| Crystal | System | Functional | Remark | Harmonic free energy of adsorption at 10 Pa (200 °C) [eV] | Harmonic free energy of adsorption at 10 Pa (300 °C) [eV] | Harmonic free energy of adsorption at 10 Pa (400 °C) [eV] |
|---|---|---|---|---|---|---|
| adsorbed 1,3-C6H8 (cyclohexadiene) on Rh(100) | chd: 1,3-cyclohexadiene | RPBE//rev-vdW-DF2 | the same calculation in rev-vdW-DF2 missed its lab check on binding energies | 0.32 | 0.60 | 0.88 |
| cyclo[CH₂CH₂CH₂CH₂CH₂]/ScSi(010), Sc/Si termination, axes c < a < b | - | r2SCAN+rVV10//rev-vdW-DF2 | the same calculation in rev-vdW-DF2 missed its lab check on binding energies | 0.65 | 0.90 | 1.15 |
| Zn(C₂H₅)(acac)* on Pt(111) | acac: acetylacetonate | rev-vdW-DF2 | this method missed its lab check on binding energies; a bond is so stretched that an adsorbate may be little more than its pieces; a pose with a barely broken bond is lower; some starts fell apart, so it may be short-lived | -0.90 | -0.57 | -0.25 |
| CH2NH adsorbed on Al-terminated NiAl(100) | - | r2SCAN+rVV10//rev-vdW-DF2 | the same calculation in rev-vdW-DF2 missed its lab check on binding energies | -1.72 | -1.45 | -1.18 |